{"compound": "Sc(N(CH3)2)3 adsorbed on Al/Sc-terminated Al3Sc(111) precovered with 6.9 CH3 per nm²", "system": "slab area 2.03 × 10⁻¹⁴ cm² per cell", "method": "RPBE//rev-vdW-DF2", "remark": "the same calculation in rev-vdW-DF2 missed its lab check on clean surfaces", "adsorption energy E_ads (negative = bound) [eV]": 0.24}